DFT results

We ran RPBE//rev-vdW-DF2 on the reaction CH3OH* → CH3O* + H* on Mo(321) precovered with 1.2 C6H6 per nm² (1.67 nm² cell) (remark: the clean surface's cell may differ in width) and found that its TS energy shift, covered minus clean surface, gas-referenced is 0.14 eV.